Simulation summary

Formula & Functional & ΔV/A [Å] & Shortest Cu-Cu contact [Å] \\
\hline
asymmetric [111] tilt grain boundary in fcc Cu with misorientation angle 25.9° and boundary planes ($\bar{9}$ 16 $\bar{7}$)/($\bar{1}$ 1 0) & DFT-r2SCAN & 0.27 & 2.27 \\